Q: What does r2SCAN give for a single O vacancy near where noncrystalline Al2O3 meets the (11-20) face of ZnO (0.5 Å into the amorphous Al2O3 from interface 1, total charge +2, reaction: H in the O vacancy + H on a nearby anion → the vacancy + H2) (remark: one path at one site in one model; not checked against measurements)?
A: The forward barrier is 0.74 eV.